Task: estimate the RPBE//rev-vdW-DF2 result for the reaction cyclo[CH2CH2CH2CH2CHCH]* → cyclo[CH2CH2CH2CHCHCH]* + H* on Ru/Si-terminated CsCl-type RuSi(110) (remark: not checked against measurements).
Answer: reaction energy (each species adsorbed separately) 0.55 eV

Q: What does optB88-vdW//rev-vdW-DF2 give for the reaction Ti(CH3CH(CH2)CH3)(N(CH3)2)2Cl* + H* → Ti(N(CH3)2)2Cl* + CH3CH(CH3)CH3* on Al-terminated Al3Ti(110) (remark: this method puts whole depositions too far uphill)?
A: The reaction energy (each species adsorbed separately) is -1.01 eV.

Q: What does rev-vdW-DF2//r²SCAN+rVV10 give for the reaction CF3C2H4SH → C3H4F3S* + H* (by S-H scission) on clean Ru(0001) surface (1.01 nm² cell) (remark: not checked against measurements)?
A: The reaction energy (from the separated reactants to the adsorbed products) is -2.95 eV.

Task: estimate the r²SCAN+rVV10 result for the reaction O-H* + SiCl4 → O-SiCl3* + HCl on amorphous Al2O3 with 7.2 OH per nm² (1.11 nm² cell) (remark: not checked against measurements; one patch of a glass that a learned potential made; other bonds change too; the slab has a lower form).
Answer: reaction energy (from the separated reactants to the adsorbed products) -1.59 eV, reaction energy (from the separated reactants to the separated products) -1.12 eV and desorption energy of the gaseous product 0.47 eV

Q: What does rev-vdW-DF2//r²SCAN+rVV10 give for the reaction Br* + H* → HBr(g) (recombinative desorption) at two bonded surface atoms (Si-Br and Ge-H) on H-covered Si(110) surface, apart from the reacting sites (1.25 nm² cell) (remark: not checked against measurements)?
A: The reaction energy (to the separated products) is 2.40 eV, the reaction energy (to the adsorbed products, before desorption) is 2.09 eV and the desorption energy of the gaseous product is 0.31 eV.

Q: What does HSE06-D3(BJ)//r²SCAN+rVV10 give for the reaction O-ZnEt* + O3 → O-Zn(OOOEt)* (oxidant's insertion; following O-H* + ZnEt2 → O-ZnEt* + C2H6; the grafted Zn is bonded to one O and one OH of the surface) on hydroxylated wurtzite ZnO(0001) with 5.6 bridging OH/nm² (1.08 nm² cell) (remark: not checked against measurements; the polar slab has an unscreened field)?
A: The reaction energy (from the separated reactants to the product) is -3.14 eV.

Q: What does rev-vdW-DF2//r²SCAN+rVV10 give for the reaction HfCl4 → HfCl3* + Cl* at a full inhibitor layer of aniline (bound by aniline → C6H6N* + ½ H2; 4.5 per nm²) on clean TiN(100) surface (1.78 nm² cell) (remark: not checked against measurements; other bonds change too; the inhibitors move aside, over an unknown barrier)?
A: The reaction energy (from the separated reactants to the adsorbed products) is -0.76 eV.

Q: What does rev-vdW-DF2 give for the reaction COOH* → CO* + OH* on Al/Rh-terminated RhAl(110) (remark: not checked against measurements)?
A: The reaction energy (each species adsorbed separately) is -0.88 eV.

Task: estimate the optB88-vdW//rev-vdW-DF2 result for AlH(CH3)2Cl* → Al(CH3)2Cl* + H* on Al/Ir-terminated IrAl(110) (remark: this method puts whole depositions too far uphill; a bond is so stretched that an adsorbate may be little more than its pieces).
Answer: reaction energy (each species adsorbed separately) -0.10 eV

Q: What does r²SCAN+rVV10 give for the reaction NH2* + AcOH → OAc* + NH3 (AcOH = acetic acid) on AlN(0001) with θ(NH2) = 0.75 and θ(NH3) = 0.25 per top-layer Al atom (1.00 nm² cell) (remark: not checked against measurements; the polar slab has an unscreened field)?
A: The reaction energy (from the separated reactants to the adsorbed products) is -0.94 eV, the reaction energy (from the separated reactants to the separated products) is -0.65 eV and the desorption energy of the gaseous product is 0.29 eV.

Q: What does optB88-vdW//rev-vdW-DF2 give for CH3CHCHC* → CH2CHCHC* + H* on Ni(111) (remark: not checked against measurements)?
A: The reaction energy (each species adsorbed separately) is -0.24 eV.

Task: estimate the r²SCAN+rVV10//rev-vdW-DF2 result for HCN* → CN* + H* on Cu(111) (remark: not checked against measurements).
Answer: reaction energy (each species adsorbed separately) -0.55 eV

Task: estimate the optB88-vdW//rev-vdW-DF2 result for the reaction AlH2(Me-amd)* → AlH2* + Me-amd* on Al-terminated θ-CuAl2(001) (Me-amd: N,N'-dimethylacetamidinate) (remark: this method puts whole depositions too far uphill).
Answer: reaction energy (each species adsorbed separately) 0.11 eV

Q: What does rev-vdW-DF2 give for the surface reaction H2O(ads) + F(ads) → HF(ads) + OH(ads) on Rh(211) (remark: not checked against measurements)?
A: The reaction energy (each species adsorbed separately) is 0.15 eV.

Q: What does HSE06-D3(BJ)//r²SCAN+rVV10 give for the reaction Ru(tmm)(CO)3 → Ru(tmm)(CO)2* + CO (Ru(tmm)(CO)3 = tricarbonyl(trimethylenemethane)ruthenium) at a full inhibitor layer of trichloro(propyl)silane (bound by Si(nPr)Cl3 + H* → SiC3H7Cl2* + HCl; 2.6 per nm²) on a-Si3N4 with 4.3 NH2/nm² and 4.3 NH/nm² (1.16 nm² cell) (remark: not checked against measurements; its edge-sharing tetrahedra may be unusually reactive; one patch of a glass that a learned potential made; the slab has a lower form)?
A: The reaction energy (from the separated reactants to the adsorbed products) is 1.18 eV and the reaction energy (from the separated reactants to the separated products) is 1.35 eV.

Task: estimate the RPBE//rev-vdW-DF2 result for the reaction CN* → C* + N* on Si-terminated hexagonal MoSi2(10-11) (remark: not checked against measurements; the surface itself rearranges).
Answer: reaction energy (each species adsorbed separately) 0.17 eV